First-principles data

- RbSr3Br7 (C2/m): r2SCAN + SOC VB spin splitting 0.00 meV, k-linear spin-splitting coefficient of the valence band 0.00 eV Å, conduction band spin-splitting energy 0.00 meV, spin-splitting parameter α of the conduction band 0.00 eV Å
- BaVN2 (Cmce): r2SCAN + SOC VB spin splitting 0.00 meV, k-linear spin-splitting coefficient of the valence band 0.00 eV Å, conduction band spin-splitting energy 0.00 meV, spin-splitting parameter α of the conduction band 0.00 eV Å